First-principles data

reaction SiHN(CH3)2* → N(CH3)2* + SiH* on Mo/Si-terminated tetragonal MoSi2(110)
functional: rev-vdW-DF2
remark: this method missed its lab check
activation barrier from the adsorbed reactant: 0.63 eV

decomposition of adsorbed cyclo[CH2CH2CH2CHCH2CH2CHCH] to adsorbed 1,5-cyclooctadiene and adsorbed H on Pt(111), cod: 1,5-cyclooctadiene
functional: optB88-vdW//rev-vdW-DF2
remark: the same calculation in rev-vdW-DF2 missed its lab check
activation barrier from the adsorbed reactant: 0.91 eV

reaction CH3C* → CH3* + C* on Al/Cu-terminated η2-CuAl(001) (axes b < c < a)
functional: r2SCAN+rVV10//rev-vdW-DF2
remark: the same calculation in rev-vdW-DF2 missed its lab check
activation barrier from the adsorbed reactant: 2.02 eV

reaction Ti(N(CH3)2)2Cl2* → Ti(CH3NCH2)(N(CH3)2)Cl2* + H* on Si-terminated C54-TiSi2(111) precovered with 3.7 N(CH3)2 per nm², A = 1.36 nm²
functional: optB88-vdW//rev-vdW-DF2
remark: the same calculation in rev-vdW-DF2 missed its lab check on clean surfaces' barriers
activation barrier from the adsorbed reactant: 1.55 eV
energy of the transition state relative to the gas-phase reactant: 0.87 eV

the reaction Al(CH3)(Cp)* → Al(Cp)* + CH3* on Al-terminated NiAl(100)
functional: optB88-vdW//rev-vdW-DF2
remark: the same calculation in rev-vdW-DF2 missed its lab check; an adsorbate's ring lies on the surface, and has nearly left its metal; the saddle is mainly another motion than the bond's breaking
activation barrier from the adsorbed reactant: 0.64 eV

bond-breaking step MoF5* → MoF4* + fluorine adatom on molybdenum (110) with a preadsorbed CO density of 10.7 nm⁻², A = 1.12 nm²
functional: rev-vdW-DF2
remark: this method missed its lab check on clean surfaces' barriers
activation barrier from the adsorbed reactant: 0.28 eV

SiH2I2(ads) → SiHI2(ads) + H(ads) on Mo3Si(110) (Si termination, Si precoverage 8.9 nm⁻²), A = 1.35 nm²
functional: RPBE//rev-vdW-DF2
remark: DFT didn't follow the whole path; the reactant is unbound in this method, so this means little
activation barrier from the adsorbed reactant: 0.47 eV

the reaction AlH(N(CH3)2)2* → AlH(N(CH3)2)* + N(CH3)2* on Al-terminated Ni2Al3(10-11)
functional: r2SCAN+rVV10//rev-vdW-DF2
remark: the same calculation in rev-vdW-DF2 missed its lab check
activation barrier from the adsorbed reactant: 0.72 eV
energy of the transition state relative to the gas-phase reactant: -2.71 eV

the reaction Hf(NH2)Cp2Cl* → HfCp2(NH)Cl* + H* on Hf/N-terminated HfN(100)
functional: rev-vdW-DF2
remark: this method missed its lab check
activation barrier from the adsorbed reactant: 1.47 eV

reaction Si3H8* → SiH3SiH2* + SiH3* on Si-terminated PtSi(011) (axes b < a < c) precovered with 6.3 Cl per nm², A = 1.58 nm²
functional: optB88-vdW//rev-vdW-DF2
remark: the same calculation in rev-vdW-DF2 missed its lab check on clean surfaces' barriers
activation barrier from the adsorbed reactant: 1.94 eV
energy of the transition state relative to the gas-phase reactant: 1.42 eV

surface reaction Si(CH3)2(CHCH2)* → Si(CH3)(CHCH2)* + CH3* on θ-phase CuAl2(101) (Al/Cu termination)
functional: RPBE//rev-vdW-DF2
activation barrier from the adsorbed reactant: 0.98 eV

surface reaction CoH(PF3)4(ads) → Co(PF3)4(ads) + H(ads) on Co/Si-terminated CoSi(100) initially covered with CH3 at 5.1 per nm², A = 1.56 nm²
functional: optB88-vdW//rev-vdW-DF2
remark: the same calculation in rev-vdW-DF2 missed its lab check on clean surfaces' barriers; it may split as it lands; the barrier may be too high, as the path starts above the reactants' lowest state
activation barrier from the adsorbed reactant: 0.35 eV

reaction Rh(EtCp)(cod)* → Rh(cod)* + (EtCp)* on Rh(211), cod: 1,5-cyclooctadiene
functional: rev-vdW-DF2
remark: this method missed its lab check; an adsorbate's ring lies on the surface, and has nearly left its metal; the barrier may be far too high, as the path may not begin at the reactant's lowest pose
activation barrier from the adsorbed reactant: 0.45 eV

decomposition of adsorbed SiCl2F to adsorbed SiClF and adsorbed Cl on silicon-terminated HfSi(210) (indexed with b < c < a)
functional: optB88-vdW//rev-vdW-DF2
remark: the same calculation in rev-vdW-DF2 missed its lab check
activation barrier from the adsorbed reactant: 0.09 eV

surface reaction cyclo[CCCHCHCHCH]* → CCHCHCHCHC* on a Mo5Si3(110) surface terminated by Si
functional: RPBE//rev-vdW-DF2
activation barrier from the adsorbed reactant: 1.77 eV

reaction Al(CH3)2I* → Al(CH3)2* + I* on Al-terminated D023-ZrAl3(110)
functional: RPBE//rev-vdW-DF2
activation barrier from the adsorbed reactant: 0.05 eV
energy of the transition state relative to the gas-phase reactant: -0.50 eV